## orthorhombic Si2CN4(100)/α-Al(111) junction
r²SCAN+rVV10 results
remark: this method missed its lab check
out-of-plane static permittivity of the film's bulk crystal: 5.17
optical permittivity ε_opt of the film material (bulk crystal, along the film normal): 2.85

## hexagonal BeO(11-20)/hexagonal Ti(10-10) junction
r²SCAN+rVV10 results
remark: this method missed its lab check
out-of-plane static permittivity of the film's bulk crystal: 6.71
optical permittivity ε_opt of the film material (bulk crystal, along the film normal): 2.95

## rhombohedral YOF(01-12)/hexagonal Ti(0001) junction
r²SCAN+rVV10 results
remark: this method missed its lab check
out-of-plane static permittivity of the film's bulk crystal: 12.1
optical permittivity ε_opt of the film material (bulk crystal, along the film normal): 3.31

## cubic HfO2(110) (distorted by relaxation)/face-centered cubic Ag(110) junction
r²SCAN+rVV10 results
remark: this method missed its lab check
out-of-plane static permittivity of the film's bulk crystal: 31.9
optical permittivity ε_opt of the film material (bulk crystal, along the film normal): 4.93

## tetragonal LaOF(001)/fcc Cu(100) junction
r²SCAN+rVV10 results
remark: this method missed its lab check
out-of-plane static permittivity of the film's bulk crystal: 10.7
optical permittivity ε_opt of the film material (bulk crystal, along the film normal): 3.15

## rock-salt MgO(100)/hexagonal Ru(10-10) junction
r²SCAN+rVV10 results
remark: this method missed its lab check
out-of-plane static permittivity of the film's bulk crystal: 9.38
optical permittivity ε_opt of the film material (bulk crystal, along the film normal): 3.01

## perovskite YScO3(110)/tetragonal MoO2(100) junction
r²SCAN+rVV10 results
remark: this method missed its lab check
out-of-plane static permittivity of the film's bulk crystal: 24.8
optical permittivity ε_opt of the film material (bulk crystal, along the film normal): 4.36

## trigonal Si3N4(10-10)/bcc Nb(110) junction
r²SCAN+rVV10 results
remark: this method missed its lab check
out-of-plane static permittivity of the film's bulk crystal: 7.84
optical permittivity ε_opt of the film material (bulk crystal, along the film normal): 4.07

## C2/c Y2SiO5(11-1) on P63/mmc Ru(10-11)
r²SCAN+rVV10 results
remark: this method missed its lab check
out-of-plane static permittivity of the film's bulk crystal: 11.3
optical permittivity ε_opt of the film material (bulk crystal, along the film normal): 3.33

## R-3m YOF(0001) on Im-3m Ta(100)
r²SCAN+rVV10 results
remark: this method missed its lab check
out-of-plane static permittivity of the film's bulk crystal: 11.3
optical permittivity ε_opt of the film material (bulk crystal, along the film normal): 3.11

## Fd-3m C(111) on Fm-3m NiSi2(111)
r²SCAN+rVV10 results
remark: this method missed its lab check
out-of-plane static permittivity of the film's bulk crystal: 5.79
optical permittivity ε_opt of the film material (bulk crystal, along the film normal): 5.79

## tetragonal LaOF(001)/face-centered cubic Ag(100) junction
r²SCAN+rVV10 results
remark: this method missed its lab check
out-of-plane static permittivity of the film's bulk crystal: 10.7
optical permittivity ε_opt of the film material (bulk crystal, along the film normal): 3.15